DFT results

Compound, Symmetry, System, Functional, Remark, Result
TbRhZn, Pnma, dilute Mo solute, r²SCAN, it replaces Zn, ΔH_sol at saturation 1.34 eV; relaxation volume ΔV_rel 4.2 Å³ per solute atom
cubic HfTaCr4 (110) surface, F-43m, "outermost layer a half layer of Cr, subsurface HfTaCr2", r²SCAN, -, E_vac − E_F 4.26 eV